When a pair made of a substitutional magnesium impurity at the silicon site and a substitutional magnesium impurity at the silicon site in β-Si3N4 (q = -2, point group C1) is calculated with r²SCAN (remark: the defect has a further local mode, which wasn't calculated; further local modes may be missing), the average Mg–N bond length over 3 bonds to the defect Mg is 1.925 Å and the total magnetic moment (spin contribution) is 0 Bohr magnetons.